## Mn6O (space group P-31m), +1% uniaxial strain along [0001]
DFT-PBEsol results
cell volume per atom: 10 A^3/atom